Simulation summary

Formula	Space group	Case	Method	Remark	ΔE_sub [eV]
ScSi₂NbO₈	I4̄m2	Ga-on-Si substitution (site 2 of 2), substitution level 1/6	DFT-PBE	-	5.36
Li₂PtSb	F4̄3m	Bi-on-Sb substitution, substitution level 1/8	RPBE	doubtful: it includes the strain energy of another functional's geometry	0.59
HfSn₃Se₈	P2/m	S-on-Se substitution (site 3 of 4), substitution level 1/16	DFT-PBE	doubtful: it includes the strain energy of another functional's geometry	-0.01
InGa₃Al₂N₆	P4̄m2	Hg-on-In substitution, substitution level 1/4	DFT-PBE	-	2.92
InAl₄As₄Sb	Imm2	Zn-on-Al substitution (site 2 of 4), substitution level 1/12	DFT (LDA)	-	0.79
Y3Sc4N7	R3m	Al substituting for Y (site 3 of 3), 1 in 9	r2SCAN+D3(BJ)	-	2.47
GeSb₄Te₄	P3̄m1	Pb-on-Sb substitution (6-fold site), substitution level 1/16	DFT-PBE	-	-0.70
Hf₃CN₂	P3̄m1	O-on-C substitution, substitution level 1/4	MACE-MPA-0 (machine-learned potential)	-	-3.15